DFT results

We ran r2SCAN meta-GGA on a Zn atom (bonded to 5 O; 3.33 Å from the defect) at an O vacancy (charge +2; the missing O was bonded to 1 In, 1 Ga and 2 Zn; nearest metals Zn at 2.1 Å, Zn at 2.3 Å, In at 2.4 Å, Ga at 2.4 Å and Zn at 3.3 Å) in amorphous 2:1:3 indium-gallium-zinc oxide (remark: not checked against measurements; a learned potential made the glass; without the cell's charged background, about 0.2 eV higher per unit of positive charge; with the core hole its sign may differ) and found that its ΔEB(Zn 1s, initial state) with respect to the pristine-film Zn average is -0.22 eV and its initial-state Zn 1s core-level binding energy shift relative to the same atom in the defect-free structure is 0.06 eV. We ran r2SCAN meta-GGA on a Zn atom (bonded to 4 O and 1 H; to 4 O without the defect; 2.09 Å from the defect) at interstitial H (charge -1; as H on metal; nearest metals Ga at 1.6 Å, Zn at 2.1 Å, In at 2.8 Å, Zn at 3.0 Å and Zn at 3.2 Å) in amorphous In-Ga-Zn oxide (In:Ga:Zn = 1:2:1) (remark: not checked against measurements; a learned potential made the glass; usually not the lowest form at this charge; without the cell's charged background, about 0.2 eV higher per unit of positive charge; with the core hole its sign may differ) and found that its ΔEB(Zn 1s, initial state) with respect to the pristine-film Zn average is 0.14 eV and its initial-state Zn 1s core-level binding energy shift relative to the same atom in the defect-free structure is -0.08 eV.